[r²SCAN ΔSCF on r²SCAN+rVV10 geometries] (101) face of alpha-cristobalite SiO2 carrying 4.9 hydroxyls per square nanometre as single silanols, Sb atom (in C2H7NSSb; bonded to N and S, and to O of the surface) of the adsorbed product of the step O-Sb(NMe2)2* + H2S → O-Sb(NMe2)(SH)* + HNMe2 (earlier: Sb(NMe2)3 binds at O-H and loses NMe2 as HNMe2), adsorption density 0.61 nm⁻² (remark: not checked against measurements; the product may have lower forms; less sure, as electrons probably drifted into a level that the hole pulls down): core-level Sb 3d5/2 binding-energy shift (relative to Sb bonded to 3 N in gaseous Sb(NMe2)3) = 1.22 eV, final-state (screening) part of the Sb 3d5/2 shift (relative to Sb bonded to 3 N in gaseous Sb(NMe2)3) = -0.47 eV